First-principles data

| Compound | Space group | System | Functional | Remark | Result |
|---|---|---|---|---|---|
| PtAu₂Cu₄ | No. 139 | - | r²SCAN | - | density of states within about 0.2 eV of the Fermi energy 0.300 states/eV per atom |
| Ga₂Se₂Te | No. 109 | - | HSEsol | - | calculated minimum direct energy gap 2.636 eV |
| Ag₃PdNi | No. 10 | under 4 GPa | HSE | doubtful | spin polarization near the Fermi level -8.86 %; maximum local spin moment 1.030 μB |
| TiCoNiAl | No. 47 | - | EAM (force field) | without LO-TO splitting | highest-frequency Γ mode without LO–TO splitting 316 cm-1 |
| BeNaAgSiSe₄ | No. 82 | - | r²SCAN | - | formation enthalpy -0.7 eV per atom |
| CaInGe | No. 156 | - | revTPSS | doubtful: it includes the strain energy of another functional's geometry | formation enthalpy -0.4 eV per atom |
| NbNi₆Ga | No. 123 | - | GGA-PBEsol | - | stiffness matrix element C33 306.1 GPa; stiffness matrix element C44 137.2 GPa; Poisson's ratio ν_H in the Hill approximation 0.294; longitudinal wave velocity of the polycrystalline aggregate 6.208 km s⁻¹; v_t (polycrystal) 3.354 km s⁻¹; Debye temperature from elastic constants 494.9 K |
| TiNbMoSi₅ | No. 123 | - | HSEsol | - | average volume per atom 14 Å³ per atom |
| Zn3Te2Se | Immm | - | SevenNet-l3i5 (machine-learned potential) | - | average volume per atom 23 Å³ per atom |
| GaAlWO₆ | No. 163 | in the unit cell of InAlWO₆ | r2SCAN+D3(BJ) | without LO-TO splitting | highest-frequency Γ mode without LO–TO splitting 770 cm-1 |
| Mo₂GaC | No. 166 | in the unit cell of Cr₂GaC | r²SCAN | without LO-TO splitting | highest-frequency Γ mode without LO–TO splitting 710 cm-1 |
| ZrTiAs2 | R-3m | - | r²SCAN | - | ρλ figure of merit for basal-plane transport 11.59 10⁻¹⁶ Ω m²; ρλ product along [001] 12.53 10⁻¹⁶ Ω m² |